{"formula": "cubic C4 Nb1 Ti3", "sg": "Pm-3m, #221", "xc": "DFT-PBE", "remark": "doubtful: it includes the strain energy of another functional's geometry", "excess enthalpy over a mechanical mixture of Fm-3m TiC and Fm-3m NbC [meV/atom]": -30.79}